Calculated properties

LAK on r2SCAN geometries gives a Zn atom (bonded to 4 O at 1.90 to 2.06 Å) (the higher in coupling of 2 such) in non-crystalline Ga-Zn oxide of metal composition Ga:Zn = 1:1 (quenched structure 3, no defects) (remark: such values missed their lab check; a learned potential made the glass) a ⁶⁷Zn NMR quadrupolar coupling parameter C_Q of 25.3 MHz.
HSE06 on r2SCAN geometries predicts that a Zn atom (bonded to 4 O; 2.74 Å from the defect) at an O vacancy holding one H (charge +1; as H on metal; the missing O was bonded to 2 In and 2 Zn; nearest metals Zn at 1.9 Å, In at 2.2 Å, In at 2.4 Å, Zn at 2.7 Å and Zn at 3.6 Å) in non-crystalline In-Zn oxide of metal composition In:Zn = 1:5 (remark: such values missed their lab check; a learned potential made the glass) has a ⁶⁷Zn NMR quadrupolar coupling parameter C_Q of -26.2 MHz.
HSE06 on r2SCAN geometries predicts that a Zn atom (bonded to 4 O; 2.41 Å from the defect) at interstitial H (charge +1; as a hydroxyl; nearest metals Zn at 2.3 Å, Zn at 2.4 Å, Ga at 2.6 Å, Zn at 2.7 Å and Zn at 3.1 Å) in non-crystalline Ga-Zn oxide of metal composition Ga:Zn = 1:2 (remark: such values missed their lab check; a learned potential made the glass; includes a lasting rearrangement of the glass) has a ⁶⁷Zn NMR quadrupolar coupling parameter C_Q of -20.1 MHz.
r2SCAN predicts that a Zn atom (bonded to 4 O; 3.61 Å from the defect) at interstitial H (charge -1; as H on metal; nearest metals Zn at 1.6 Å, Zn at 1.7 Å, Zn at 2.5 Å, Zn at 3.0 Å and Ga at 3.0 Å) in non-crystalline Ga-Zn oxide of metal composition Ga:Zn = 1:5 (remark: such values missed their lab check; a learned potential made the glass; usually not the lowest form at this charge; includes a lasting rearrangement of the glass) has a ⁶⁷Zn NMR quadrupolar coupling parameter C_Q of 11.7 MHz and a ηQ of 0.58.
HSE06 on r2SCAN geometries gives a Zn atom (with a share of the trapped electrons; neighbours O at 1.98, 2.01 and 2.16 Å; nearest metal Zn at 2.55 Å; 1.67 Å from the defect) at an O vacancy (charge 0; the missing O was bonded to 1 In, 1 Ga and 2 Zn; nearest metals Zn at 1.6 Å, Zn at 1.7 Å, In at 2.2 Å, Ga at 2.4 Å and Zn at 2.8 Å) in amorphous phase of In-Ga-Zn-O with 1:3:6 cation stoichiometry (remark: such values missed their lab check; a learned potential made the glass) a ⁶⁷Zn NMR quadrupolar coupling parameter C_Q of 22.0 MHz and a ηQ of 0.51.
LAK on r2SCAN geometries predicts that a Zn atom (with a share of the trapped electrons; neighbours O at 1.96, 2.04 and 2.17 Å; nearest metal Zn at 2.48 Å; 4.04 Å from the defect) at interstitial H (charge -1; as a hydroxyl; nearest metals Zn at 2.5 Å, Zn at 2.6 Å, Zn at 2.6 Å, In at 2.7 Å and In at 2.7 Å) in amorphous In-Zn oxide (In:Zn = 1:2) (remark: such values missed their lab check; a learned potential made the glass; it may ionize in a larger cell; metals trap two of the electrons, and in HSE06 such forms are almost never as stable as charge +1; includes a lasting rearrangement of the glass) has a ⁶⁷Zn NMR quadrupolar coupling parameter C_Q of 24.6 MHz and a ηQ of 0.71.